Computed values

Within B2GP-PLYP-D3(BJ)//ωB97X-D3(BJ), the gas-phase ion-pair formation e⁻ + Al(tBu)2 → Al(tBu)⁺ + tBu⁻ + e⁻ (remark: not checked against measurements) is found to have a thermochemical threshold energy at 0 K of 8.39 eV.
Within PBE0-D3(BJ)//ωB97X-D3(BJ), O⁺ fragment ion production via e⁻ + MoO₂HCl → Mo(O)HCl + O⁺ + 2e⁻ in the gas phase (remark: not checked against measurements) is found to have a thermochemical threshold energy at 0 K of 19.90 eV.
the gas-phase dissociative ionization e⁻ + RuCpMe(CO) → RuCp(CO) + CH3⁺ + 2 e⁻ was studied in PBE0-D3(BJ)//ωB97X-D3(BJ) (remark: not checked against measurements), where its thermochemical threshold energy at 0 K equals 12.43 eV.
Within ωB97M-V//ωB97X-D3(BJ), Cl⁺ fragment ion production via e⁻ + ZrCl₃(NCO) → ZrCl₂(NCO) + Cl⁺ + 2e⁻ in the gas phase (remark: not checked against measurements) is found to have a thermochemical threshold energy at 0 K of 17.90 eV.
Within PBE0-D3(BJ)//ωB97X-D3(BJ), the Cl⁻ + Ag(N₂)⁺ ion-pair channel of gas-phase AgCl(N₂) under electron impact (remark: not checked against measurements) is found to have a thermochemical threshold energy at 0 K of 7.13 eV.
Within B2GP-PLYP-D3(BJ)//ωB97X-D3(BJ), the gas-phase dissociative electron attachment e⁻ + AuBr → Au + Br⁻ (remark: not checked against measurements) is found to have a thermochemical threshold energy at 0 K of -0.68 eV.
Within PBE0-D3(BJ)//ωB97X-D3(BJ), the gas-phase dissociative electron attachment e⁻ + Zn(nPr) → Zn + nPr⁻ (remark: not checked against measurements) is found to have a thermochemical threshold energy at 0 K of 0.69 eV.
Within PBE0-D3(BJ)//ωB97X-D3(BJ), the gas-phase ion-pair formation e⁻ + Rh(chd) → Rh⁻ + chd⁺ + e⁻ (chd: 1,3-cyclohexadiene) (remark: not checked against measurements; an atom's spin-orbit lowering may be too small) is found to have a thermochemical threshold energy at 0 K of 8.84 eV.